compound; symmetry; theory; result
Sc2ZrAg3; P4/mmm; MACE-MPA-0 (machine-learned potential); "stiffness matrix element C44 43.26 GPa; ν_H 0.347"
Ni5SiP; P4/mmm; MACE-MPA-0 (machine-learned potential); "stiffness matrix element C44 110.2 GPa; ν_H 0.315; longitudinal sound velocity v_l (polycrystalline) 6.438 km s⁻¹; S-wave velocity of the polycrystalline material 3.347 km s⁻¹; Debye temperature from elastic constants 497.3 K"
Mg2ScNbO6; R3; SevenNet-0 (machine-learned potential); "stiffness matrix element C44 71.80 GPa; ν_H 0.300; longitudinal sound velocity v_l (polycrystalline) 7.806 km s⁻¹; S-wave velocity of the polycrystalline material 4.176 km s⁻¹; Debye temperature from elastic constants 617.3 K"
HfZrGe2; P4/mmm; PET-OMAD-S (machine-learned potential); "stiffness matrix element C44 27.90 GPa; ν_H 0.296; longitudinal sound velocity v_l (polycrystalline) 4.629 km s⁻¹; S-wave velocity of the polycrystalline material 2.491 km s⁻¹; Debye temperature from elastic constants 307.4 K"